First-principles data

According to DFT-r2SCAN, ZrSiAs2 [Pm] has an elastic constant (C44) of 69.4 GPa, an elastic constant (C55) of 80.5 GPa, an elastic constant (C66) of 103 GPa, an elastic constant (C15) of 6.9 GPa, an elastic constant (C25) of 3.5 GPa and an elastic constant (C35) of 13.7 GPa.
According to r2SCAN+rVV10, Y4SnTeSe2 [P2/m] has an elastic constant (C11) of 125 GPa, an elastic constant (C12) of 38.7 GPa, an elastic constant (C13) of 51.4 GPa, an elastic constant (C22) of 122 GPa, an elastic constant (C23) of 52.0 GPa and an elastic constant (C33) of 107 GPa.
At the DFT-r2SCAN level, La6C2O3N [C2/m] shows an elastic constant (C11) of 208 GPa, an elastic constant (C12) of 76.8 GPa, an elastic constant (C13) of 77.5 GPa, an elastic constant (C22) of 210 GPa, an elastic constant (C23) of 77.6 GPa and an elastic constant (C33) of 182 GPa.
According to DFT-r2SCAN, intermetallic La2Cu2Al [Immm] has an elastic constant (C11) of 99.3 GPa, an elastic constant (C12) of 52.8 GPa, an elastic constant (C13) of 64.8 GPa, an elastic constant (C22) of 62.1 GPa, an elastic constant (C23) of 40.0 GPa and an elastic constant (C33) of 67.9 GPa.
At the DFT-r2SCAN level, Zr3Ni3PdAs4 (zirconium nickel palladium arsenide) [Pm] shows an elastic constant (C11) of 202 GPa, an elastic constant (C12) of 97.9 GPa, an elastic constant (C13) of 95.9 GPa, an elastic constant (C22) of 219 GPa, an elastic constant (C23) of 106 GPa and an elastic constant (C33) of 241 GPa.
According to DFT-r2SCAN, BaLa2WO7 (barium lanthanum tungsten oxide) [P21/c] has an elastic constant (C46) of -2.3 GPa.
According to r2SCAN+U, U3O8 (uranium oxide) [Ama2] has an elastic constant (C11) of 452 GPa, an elastic constant (C12) of 11.8 GPa, an elastic constant (C13) of 20.2 GPa, an elastic constant (C22) of 232 GPa, an elastic constant (C23) of 179 GPa and an elastic constant (C33) of 314 GPa.
According to DFT-r2SCAN, Zr2Ni3Si5 (zirconium nickel silicide) [Ibam] has an elastic constant (C11) of 229 GPa, an elastic constant (C12) of 173 GPa, an elastic constant (C13) of 145 GPa, an elastic constant (C22) of 283 GPa, an elastic constant (C23) of 99.5 GPa and an elastic constant (C33) of 248 GPa.
At the DFT-r2SCAN level, Ag2Cu3F8 (silver copper fluoride) [C2/m] shows an elastic constant (C44) of 4.3 GPa, an elastic constant (C55) of 10.6 GPa, an elastic constant (C66) of 5.4 GPa, an elastic constant (C15) of -13.5 GPa, an elastic constant (C25) of -6.2 GPa and an elastic constant (C35) of -7.7 GPa.
At the DFT-r2SCAN level, Pb2MgTeO6 [Fm-3m] shows an elastic constant (C11) of 223 GPa, an elastic constant (C12) of 93.0 GPa and an elastic constant (C44) of 76.7 GPa.
At the DFT-r2SCAN level, Na4ZnP6O18·6H2O [P-1] shows an elastic constant (C24) of 0.8 GPa, an elastic constant (C25) of -2.8 GPa, an elastic constant (C26) of 0.3 GPa, an elastic constant (C34) of 1.2 GPa, an elastic constant (C35) of 8.2 GPa and an elastic constant (C36) of 2.4 GPa.
At the DFT-r2SCAN level, AgV2O6 (silver vanadium oxide) [C2/c] (remark: elastically unstable) shows an elastic constant (C46) of 4.4 GPa.
According to r2SCAN+rVV10, SnP2Se6 [R3] has an elastic constant (C11) of 71.2 GPa, an elastic constant (C12) of 17.1 GPa, an elastic constant (C13) of 3.1 GPa, an elastic constant (C33) of 29.6 GPa, an elastic constant (C44) of 7.6 GPa and an elastic constant (C14) of -0.3 GPa.
At the DFT-r2SCAN level, wurtzite-derived CdGeN2 shows an elastic constant (C11) of 253 GPa, an elastic constant (C12) of 126 GPa, an elastic constant (C13) of 84.5 GPa, an elastic constant (C22) of 267 GPa, an elastic constant (C23) of 112 GPa and an elastic constant (C33) of 302 GPa.
According to r2SCAN+rVV10, C24H24CuN6O8S2 [P-1] has an elastic constant (C24) of 0.0 GPa, an elastic constant (C25) of -2.9 GPa, an elastic constant (C26) of -4.8 GPa, an elastic constant (C34) of 26.7 GPa, an elastic constant (C35) of -29.6 GPa and an elastic constant (C36) of -9.7 GPa.
At the r2SCAN+rVV10 level, AgPSe3 [C2/m] (remark: elastically unstable) shows an elastic constant (C46) of -0.2 GPa.